Calculated properties

Q: What does DFT (r2SCAN) give for a Zn atom (bonded to 4 O at 1.93 to 2.06 Å) in indium zinc oxide (amorphous, 1 In per 1 Zn) (defect-free, quenched sample 6) (remark: such values missed their lab check; a learned potential made the glass)?
A: The C_Q(⁶⁷Zn) is 17.6 MHz and the EFG asymmetry parameter η is 0.57.

Q: What does DFT-LDA give for orthorhombic antipolar Hf0.75Zr0.25O2 (space group No. 61, Pbca) containing titanium on 6.25% of its cation sites (stress-free, one quasi-random Hf23Zr7Ti2O64 cell) (remark: not checked against measurements)?
A: The pseudocubic short-axis length is 4.938 angstrom, the median of the three pseudocubic lattice parameters is 4.993 angstrom and the max(apc, bpc, cpc) is 5.168 angstrom.

Task: estimate the binary-encounter-Bethe (BEB) theory on G0W0 levels//ωB97X-D3(BJ) result for gaseous Si(OtBu)3 (name: tris(tert-butoxo)silicon) (remark: not checked against measurements).
Answer: electron-impact ionization rate constant (Maxwellian EEDF, Te = 2 eV) 9.4e-16 m³/s, electron-impact ionization rate constant (Maxwellian EEDF, Te = 3 eV) 7.6e-15 m³/s, electron-impact ionization rate constant (Maxwellian EEDF, Te = 5 eV) 5.2e-14 m³/s and electron-impact ionization rate constant (Maxwellian EEDF, Te = 10 eV) 2.9e-13 m³/s

Q: What does r2SCAN+rVV10 give for the etch step (*Ge)(*GeH)GeI2 + HI(g) → (*Ge)GeI3 + *GeH2 (HI breaking the Ge-Ge chain bond; once the site has reacted with 1 HI) on Ge(110), with one H on each top Ge atom (1.36 nm² cell) (remark: other bonds change too; the saddle covers only a later part of the step)?
A: The zero-point contribution to the activation barrier measured from the adsorbed reactant is -0.08 eV and the zero-point energy correction to the TS energy with respect to the isolated reactants is -0.05 eV.

Q: What does rev-vdW-DF2 give for the reaction CH3OH* → CH3O* + H* on Ir(111) precovered with 1.9 (MeCp) per nm² (1.61 nm² cell) (remark: not checked against measurements)?
A: The reaction energy for separately adsorbed reactants and products is 0.06 eV.

Q: What does harmonic transition-state theory on rev-vdW-DF2 give for dissociation of adsorbed MoO2Br2 into MoO2Br* and Br* on Si-terminated MoSi2(112) (tetragonal phase) bearing 4.0 N(CH3)2 per nm² (1.24 nm² cell) (remark: this method missed its lab check on clean surfaces' barriers; the saddle has no imaginary mode on a rigid slab; the surface itself rearranges; any barrier to entering the layer is left out; may be too fast, as any rise to the separated fragments isn't counted)?
A: The log10 of the reactive sticking coefficient at 300 °C, neglecting site blocking by the layer is 0.0.

Q: What does rev-vdW-DF2 give for the band of the Mo-Cl stretch of Cl bonded to Mo (one mode per cell) at the reacting site after the step O-MoCl4* + AlMe3 → O-MoMeCl3* + AlMe2Cl (earlier: MoCl5 binds at O-H and loses Cl as HCl) on hydroxylated α-cristobalite SiO2(101) (single silanols, 4.9 OH/nm²) (1.6 nm² cell) (remark: not checked against measurements; the product may have lower forms; less sure, as it couples to atoms that were held)?
A: The IR intensity per cell with the field normal to the surface is 12 km/mol.

Task: estimate the hybrid DFT (HSE06) result for a technetium-for-hafnium substitution in baddeleyite-type hafnium(IV) oxide (charge +2, spin 1/2, about C1 symmetry, nucleus: O with 1 Tc at 1.99 Å and 3 Hf at 2.21 to 2.33 Å, 1.99 Å from the atom with the most spin).
Answer: ¹⁷O HFC principal value Aii (lowest in magnitude) 2.23 MHz, ¹⁷O principal hyperfine coupling constant (middle by magnitude) 8.58 MHz, largest-magnitude principal value of the ¹⁷O hyperfine tensor -13.6 MHz and core spin-polarisation contribution to A_iso(¹⁷O) 1.67 MHz

Q: What does HSE06-D3(BJ)//r2SCAN+rVV10 give for the reaction NH2(g) + H* → NH3(g) (abstraction by a radical) at a surface C atom on (000-1)-oriented 4H-SiC with its surface capped by H atoms (0.98 nm² cell) (remark: r2SCAN+rVV10 missed its lab check on barriers)?
A: The transition-state energy above the adsorbed reactants is 0.15 eV, the transition-state energy relative to the separated reactants is -0.01 eV, the reverse activation barrier Ea,r with respect to the adsorbed products is 0.61 eV and the overall energy barrier including desorption (largest rise from any state to a subsequent one) is 0.24 eV.

Task: estimate the r2SCAN+rVV10 result for the reaction Ta-N + HBr → Ta-Br + H-N of one molecule with one Ta-N bond in Ta3N5 in the amorphous state (at one 1.9 Å bond picked for a low transition state, with the attacked Ta bonded to 6 N, and the leaving N to 2 Ta at an angle of 145° to the bond, in the product) (remark: a learned potential made the glass; other bonds change too; the molecule splits at another bond first; the attacked bond doesn't fully break).
Answer: separation between the Ta under attack and the departing N 2.15 angstrom, d(Ta–Br) between the attacked atom and the Br from the molecule 2.62 angstrom, distance between the Br of the molecule and the transferred H 2.78 angstrom and distance d(N–H) between the leaving and transferred atoms 1.03 angstrom

Q: What does r2SCAN with HSE06 band edges give for interstitial silver in C-type scandium sesquioxide (remark: a lower state may be missing; the guest may have taken a host atom's site; such peaks were too low in GaN)?
A: The peak photon energy emitted if hole capture by the -1 charge state is radiative is 2.67 eV.

Q: What does PW6B95-D3(BJ)//ωB97X-D3(BJ) give for the homogeneous gas-phase silylation step RhCl3 + SiH2Cl2 → Rh(SiHCl2)Cl2 + HCl (remark: not checked against measurements; a ground state's spin is unsure)?
A: The ΔrH(298 K) is -91.1 kJ/mol.

Task: estimate the r2SCAN+rVV10 result for tungsten (100) surface, bare before adsorption, with 15.0 × 10¹⁴ F atoms/cm² adsorbed (0.80 nm² cell) (remark: from a provisional projection; r2SCAN+rVV10's magnetism here may be an artefact).
Answer: mean ICOHP of the intact W–W back bonds before modification, for surface W bonded to 3 F of the added atoms -2.53 eV and ICOHP_avg,after of retained W–W back bonds for surface W coordinated by 3 added F -1.95 eV

Task: estimate the RPBE on r2SCAN geometries result for interstitial niobium in TiAlN2 in I41/amd (an ordered alloy) (remark: not checked against measurements; it pushes an atom of Al off its site).
Answer: heat of solution of Nb from bulk niobium 8.08 eV

Q: What does HSE06 on r2SCAN geometries give for heavily silicon-doped InN (P63mc, 6.25% of the indium replaced, 2.0×10²¹ dopant atoms/cm³) (periodic array of neutral dopants, at the undoped r2SCAN lattice, no spin-orbit coupling) (remark: not checked against measurements)?
A: The change in VBM energy due to doping, with the host atom cores as reference is -0.048 eV, the Bloch spectral weight of the VB edge is 78 %, the VBM weight on Si is 0.2 %, the conduction-band shift ΔEc relative to the undoped crystal, aligned at the host cores is -0.276 eV, the Bloch spectral weight of the CB edge is 94 % and the Si character of the CBM is 3.1 %.

Q: What does HSE06 ΔSCF on r2SCAN+rVV10 geometries give for a C atom (bonded to 3 H and C; one of 4 alike) of intact adsorbed SiH2(NEt2)2 on amorphous InGaZnO4 with 6.9 OH per nm² (coverage 0.43 per nm²) (remark: its lab check passed, but had no case like this; one small patch, and a learned potential made the glass; the surface is metastable, as it has a lower form; at best metastable, as a reacted form is lower; a bond of the surface opens)?
A: The C 1s binding energy (referenced to the vacuum level of the adsorbate-free surface, calibrated to one measured line) is 289.48 eV.

Task: estimate the hybrid DFT (HSE06) result for a pair made of a manganese-for-gallium substitution and the nitrogen self-interstitial in gallium mononitride (charge +1, spin 2, about Cs symmetry, nucleus: Ga with 4 N at 1.94 to 1.96 Å, 3.17 Å from the atom with the most spin, mean of 2 alike) (remark: a state with opposed spins is lower; not HSE06's ground state; the isotropic part lacks core polarization).
Answer: smallest-magnitude principal value of the ⁶⁹Ga hyperfine tensor 12.8 MHz, ⁶⁹Ga A-tensor eigenvalue of intermediate magnitude 13.3 MHz and largest-magnitude principal value of the ⁶⁹Ga hyperfine tensor 16.5 MHz

Task: estimate the DD-r2SCAN result for a pair made of a carbon-for-nitrogen substitution and interstitial hydrogen in beta-trisilicon tetranitride in P63/m (on the N site with 3 Si neighbours at a mean 1.73 Å, net spin 0 μB at charge +2 and 1 μB at charge +1, in a metastable form at charge +1) (remark: one charge is never the lowest (negative U); the pair isn't bound at some charges).
Answer: charge-state transition level (2+/+) referenced to the VBM 0.69 eV and charge-state transition level (2+/+) under the CBM 6.26 eV

Task: estimate the hybrid DFT (HSE06) result for a vacant phosphorus site in gallium monophosphide (net spin 1 μB at charge +2 and 0 μB at charge +1) (remark: one charge is never the lowest (negative U); such values missed their lab check).
Answer: effective phonon energy at charge +2, +2/+1 configuration coordinate 10 meV, relaxation energy in charge state +1, from the equilibrium geometry of charge state +2 0.60 eV, HR factor, q = +1, starting at the q = +2 geometry 50, effective phonon energy at charge +1, +2/+1 configuration coordinate 12 meV and emission linewidth at 0 K for electron capture by the +2 charge state 0.16 eV

Task: estimate the LAK with a full core hole on r2SCAN geometries result for an O atom (of a hydroxyl; neighbours Zn at 2.07 Å (which has 5 O), Zn at 2.13 Å (4 O), In at 2.36 Å (6 O); H at 0.968 Å; 0.97 Å from the defect) at interstitial H (charge +1; as a hydroxyl; nearest metals Zn at 2.5 Å, Zn at 2.5 Å, Zn at 2.7 Å, Zn at 2.7 Å and In at 2.8 Å) in indium zinc oxide (amorphous, 1 In per 2 Zn) (1 eV broadening, energy scale calibrated to ZnO's measured peak) (remark: such values missed their lab check; a learned potential made the glass).
Answer: onset energy of the oxygen K-edge NEXAFS spectrum at the 0.25 Mb level 533.06 eV, centroid energy of the O K-edge absorption spectrum between 528 and 548 eV 539.28 eV, 1st peak energy in O K-XANES (of 4 peaks) 535.0 eV, energy position of oxygen K-edge XANES peak 2 of 4 537.5 eV, energy of the 3rd of 4 absorption maxima at the oxygen K edge 540.0 eV and 4th peak energy in O K-XANES (of 4 peaks) 546.7 eV

Q: What does HSE06 on r2SCAN geometries give for an In atom (bonded to 5 O and 1 H; to 6 O without the defect; 1.94 Å from the defect) at interstitial H (charge -1; as H on metal; nearest metals In at 1.9 Å, In at 1.9 Å, In at 2.4 Å, In at 3.1 Å and In at 3.2 Å) in amorphous In-Ga oxide (In:Ga = 3:1) (remark: such values missed their lab check, which had only other elements; a learned potential made the glass; usually not the lowest form at this charge)?
A: The ¹¹⁵In nuclear quadrupole coupling constant (C_Q) is 169 MHz.

Q: What does LAK on r2SCAN geometries give for the F-43m phase of InP with Hg-for-In substitution at 6.25% of the In positions (doping level 1.2×10²¹ cm⁻³) (periodic array of neutral dopants, at the undoped r2SCAN+rVV10 lattice, no spin-orbit coupling) (remark: not checked against measurements)?
A: The distance of the Fermi level below the top of the valence band when as many holes are added to the undoped host's rigid bands is 0.258 eV and the g(EF) of the undoped host in the rigid-band model at equal hole concentration is 7.5e+21 per eV per cm³.

Task: estimate the DFT (PBEsol) result for a single Ni adatom on monolayer WSe2 under 3% of biaxial tension (remark: the same calculation in r2SCAN+rVV10 missed its lab check on barriers; the adatom is metastable, as it's lower once it enters or rearranges the surface).
Answer: activation energy for adatom hopping along the easiest direction 0.963 eV

Q: What does PW6B95-D3(BJ)//ωB97X-D3(BJ) give for the bimolecular gas-phase exchange PtF6 + Ga(CH3)3 → Pt(CH3)F5 + Ga(CH3)2F (remark: not checked against measurements; a species has a lower, rearranged form; strong spin-orbit coupling is left out; a species is a high-lying triplet, not what would really form)?
A: The ΔrH(298 K) is -238.4 kJ/mol.

Task: estimate the ωB97X-D3(BJ) result for the reactant complex of the gas-phase protolysis MoCl5 + PH3 → Mo(PH2)Cl4 + HCl (doublet).
Answer: distance between the H and Cl atoms that become bonded in the reaction 3.01 angstrom and H-Cl Mayer bond order (bond formed by the reaction) 0.00

Q: What does HISS give for an O vacancy near the interface in HfO2/SiO2/Si(110) (1.5 Å into the amorphous HfO2 from interface 2, the first interface of SiO2 with HfO2, total charge +1, reaction: H in the O vacancy → the vacancy + H on a nearby anion) (remark: one path at one site in one model; not checked against measurements)?
A: The ΔE‡ (forward) is 2.59 eV, the reverse activation energy is 0.46 eV and the energy difference between final and initial states, E_f − Ei is 2.12 eV.

Q: What does HISS give for O interstitial near the amorphous HfO2/amorphous In3GaZn2O8 interface (0.8 Å into the amorphous HfO2 from interface 2, bonded to 3 Hf + 1 Zn at charge 0, bonded to 3 Hf + 1 Zn at charge -2) (remark: one site in one model; the same calculation in HSE06 missed its lab check)?
A: The thermodynamic charge-state transition energy (0/-2) measured from the valence band top of amorphous In3GaZn2O8 is 2.43 eV.

Q: What does one-shot HSE06 on r2SCAN+rVV10 orbitals and geometries give for a free-standing (010) film of 10 cation layers cut from θ (C2/m) Al2O3 (indexed on a 11.8 × 2.9 × 5.6 Å cell, with 6 H2O taken up on each face per 64 Å² cell) (remark: this method missed its lab check; sensitive to the arrangement of H; the k-mesh can miss a band edge)?
A: The ionisation energy from the bulk band edge (mean of both faces) is 6.63 eV.

Q: What does DFT (r2SCAN) give for an ordered alloy with osmium at a site fraction x = 1/16 on the ruthenium sublattice of elemental ruthenium in P63/mmc (neutral Ru15Os cell of symmetry P-6m2, in tension along [0001], other stresses relaxed)?
A: The volumetric strain at a tensile strain of 10.4% is 6.6 %, the volumetric strain at a tensile strain of 10.9% is 6.9 %, the volumetric strain at a tensile strain of 12.5% is 7.8 % and the volumetric strain at a tensile strain of 15% is 9.1 %.

Task: estimate the r2SCAN ΔSCF on r2SCAN+rVV10 geometries result for a surface Ti atom (bonded to 4 O and F, and to I of the adsorbate; 1.7 Å below the adsorbate-free surface's top heavy atom) beside reacted SiH2I2 (split into FH2ISi (with F from the slab, with no bond to the surface) and I (on Ti)) on fluorine-terminated anatase TiO2(101) with 5.2 terminal and 5.2 bridging F atoms per square nanometre (coverage 0.86 per nm²) (remark: its lab check passed, but had no case like this; other products may be lower; less sure for a transition metal in a compound).
Answer: initial-state contribution to the substrate-referenced titanium 2p3/2 binding-energy shift -0.25 eV

Q: What does DFT (r2SCAN) give for interstitial H in amorphous In2O3 (in cells of 150 atoms) (charge -1, with H bonded to In at 1.94 Å, In at 2.06 Å, and 2.47 Å from the nearest O) (remark: a learned potential made the glass; this method's wavenumbers just missed their lab check)?
A: The maximum harmonic vibrational wavenumber of H is 1288 1/cm and the QTAIM charge of H is -0.47 e.

Task: estimate the rev-vdW-DF2//r2SCAN+rVV10 result for the etch step *ZrBr + HBr(g) → *ZrBr-Br + H (on 1 O), where Br is shared with Zr (HBr splitting its H-Br bond; once the site has reacted with 1 HBr) on bare monoclinic ZrO2(-111) (1.33 nm² cell) (remark: not checked against measurements; a barrierless path may exist; a higher saddle may lie on the way; other bonds change too; the product isn't quite the equation's; the saddle covers only a later part of the step; the saddle covers only part of the step).
Answer: energy barrier of the back reaction from an intermediate 0.56 eV